Simulation summary

Compound	Space group	Method	Volume [Å³ per atom]
ordered Ta0.25Nb0.75P	C2/m	GGA-PBEsol	15.9
La4Zr3O12	R-3	GGA-PBEsol	13.5